DFT results

[HSE06] LaYMo₂N₆ (No. 6), ε_[001] = +2.4%, uniaxial: calculated band gap = 2.18 eV
[HSE06] Sc₄CNO₂ (No. 139): calculated band gap = 0.00 eV
[optB88-vdW] In₄Al₂N₅As (No. 156): calculated band gap = 0.00 eV
[SCAN] BeMgCd₂Te₄ (No. 111): calculated band gap = 1.83 eV